Computed values

Compound; Case; Method; Remark; Result
tetragonal (P42/nmc) Hf0.5Zr0.5O2 with Tm on 18.8% of the cation sites and compensating vacancies on 4.69% of the O sites; stress-free, one quasi-random Hf13Zr13Tm6O61 cell; HSE06; "not checked against measurements; the tetragonal cell is distorted, and is tetragonal only on average; nearer to cubic than to tetragonal; 4f levels left out"; calculated bandgap (counting any defect levels) 5.62 eV
brookite TiO2 alloyed with Ge on the Ti sublattice (7 Ge per 8 formula units); one special quasirandom structure, stress-free, space group P1; HSE06 on r²SCAN+rVV10 geometries; "not checked against measurements; the brookite cell's phonons weren't tested"; calculated bandgap 4.51 eV
P21/c-phase ZrO2 doped with aluminum (6.25% of cations), with oxygen vacancies on 1.56% of oxygen sites for charge compensation and on another 3.12% without compensation; fully relaxed, single Zr30Al2O61 SQS; HSE06 on r²SCAN+rVV10 geometries; not checked against measurements; calculated bandgap (counting any defect levels) 1.52 eV
TiO2/SnO2 superlattice (rutile phase, (001) stacking); alternating 2 and 1 cation layers, stress-free, space group P21/c; HSE06 on r²SCAN+rVV10 geometries; "not checked against measurements; the rutile cell can't hold a distortion that may lower it"; calculated bandgap 3.33 eV
anatase TiO2:Ga,Sb (1 Ga and 1 Sb at Ti sites, 8-formula-unit cell); energetically most favorable arrangement found, stress-free cell (P-42m); DD-PBE0 on r²SCAN+rVV10 geometries; not checked against measurements; calculated bandgap 3.80 eV
GaN (wurtzite), Sr content 12.5% and Ti content 12.5% of cation sites; stress-free, single Ga36Sr6Ti6N48 special quasirandom structure, collective polarization reversal through the hexagonal-BN-like intermediate; HSE06 on r²SCAN+rVV10 geometries; -; calculated bandgap (at the transition state) 2.25 eV
wurtzite AlN with B on 4.17% of the cation sites; (0001) film at -3% biaxial strain, one quasi-random Al46B2N48 cell, lowest unconstrained path found for polarization reversal in 48 formula units; HSE06 on r²SCAN+rVV10 geometries; -; calculated bandgap (at the transition state) 5.52 eV
HfO2 (polar orthorhombic Pca2₁) doped with Sr on 3.12% of the cation sublattice and charge-balanced by vacancies on 1.56% of O sites; stress-free, single Hf31SrO63 special quasirandom structure, collective polarization reversal through the Pbcm intermediate with oxygen crossing the cation planes; HSE06 on r²SCAN+rVV10 geometries; -; calculated bandgap (at the transition state) 4.99 eV